Task: estimate the DFT (LDA) result for BiSnSbTe4 [R3m] (remark: doubtful: it includes the strain energy of another functional's geometry).
Answer: formation energy -0.14 eV/atom